Computed values

When the F_O-Ge_Al associate in α-alumina [R-3c] (charge +1, spin 1/2, about C1 symmetry, nucleus: F with 3 Al at 1.82 to 2.12 Å, part of the defect, 2.3 Å from the atom with the most spin) is calculated with PBEsol on HSE06 geometries (remark: this charge is never the stable one; in a test radical the isotropic part was over 25% off the all-electron value), the isotropic part of the fluorine-19 hyperfine coupling is 795 MHz and the axial component b of the fluorine-19 hyperfine interaction (A∥ = a_iso + 2b) is 103 MHz.
When the F_N-Zn_Ga associate in gallium nitride (charge 0, spin 1/2, about C1 symmetry, nucleus: F with 2 Ga at 1.98 to 1.99 Å and 1 Zn at 2.20 Å, part of the defect, 2.64 Å from the atom with the most spin) is calculated with HSE06 (remark: this charge is never the stable one; in a test radical the isotropic part was over 25% off the all-electron value), the isotropic part of the fluorine-19 hyperfine coupling is 1340 MHz and the axial component b of the fluorine-19 hyperfine interaction (A∥ = a_iso + 2b) is 89.5 MHz.
We ran PBEsol on HSE06 geometries on F on O's site next to a vacancy of Si in ZrSiO4 [I41/amd] (charge 0, spin 1/2, about Cs symmetry, nucleus: F with 2 Zr at 2.04 to 2.24 Å, part of the defect, 2.65 Å from the atom with the most spin) (remark: in a test radical the isotropic part was over 25% off the all-electron value) and found that its isotropic part of the fluorine-19 hyperfine coupling is -5.13 MHz and its axial component b of the fluorine-19 hyperfine interaction (A∥ = a_iso + 2b) is 1.91 MHz.
We ran PBEsol on HSE06 geometries on the Cl_O-F_i associate in monoclinic zirconia [P21/c] (charge +1, spin 1/2, on the O site with 3 Zr at a mean 2.09 Å, about C1 symmetry, nucleus: F with 3 Zr at 2.19 to 2.50 Å, 1 O at 2.40 Å and 1 Cl at 2.49 Å, part of the defect, 3.96 Å from the atom with the most spin) (remark: this charge is never the stable one; in a test radical the isotropic part was over 25% off the all-electron value) and found that its isotropic part of the fluorine-19 hyperfine coupling is 8.12 MHz and its axial component b of the fluorine-19 hyperfine interaction (A∥ = a_iso + 2b) is 19.8 MHz.